HSE06 hybrid DFT gives the B interstitial in baddeleyite-type HfO₂ (total magnetization (μB): 1 for q = -2, 0 for q = -3, metastable minimum for q = -2) (remark: one charge is never the lowest (negative U); the host also self-traps holes; such energies were too low in their lab check) a vertical emission energy for radiative capture of a hole by the defect in charge state -3 of 3.60 eV and an optical ionization energy (vertical) for hole detrapping from charge -2 of 5.42 eV.

HISS gives the H interstitial paired with the Ga vacancy in gallium nitride GaN (total spin moment of 2 μB in the 0 charge state and 1 μB in the -1 charge state) (remark: the spin is unsure; such values missed their lab check) a vertical luminescence energy for conduction-band electron capture, initial defect charge 0 of 1.56 eV, an E_abs for electron photoemission to the conduction band from q = -1 (vertical) of 3.02 eV, a vertical emission energy for radiative capture of a hole by the defect in charge state -1 of 1.03 eV and an optical ionization energy (vertical) for hole detrapping from charge 0 of 2.50 eV.

r2SCAN meta-GGA gives S at the N position in beta-Si₃N₄ (P6₃/m) (at the N site with 3 Si neighbors (average distance 1.74 Å), spin moment 0 μB in the -1 charge state and 1 μB in the -2 charge state, with the -1 charge state in a metastable structure) (remark: it has rearranged away from the named sites; one charge is never the lowest (negative U); such energies were too low in their lab check) a vertical luminescence energy for conduction-band electron capture, initial defect charge -1 of 0.11 eV, an E_abs for electron photoemission to the conduction band from q = -2 (vertical) of 2.45 eV, a vertical emission energy for radiative capture of a hole by the defect in charge state -2 of 2.54 eV and an optical ionization energy (vertical) for hole detrapping from charge -1 of 4.88 eV.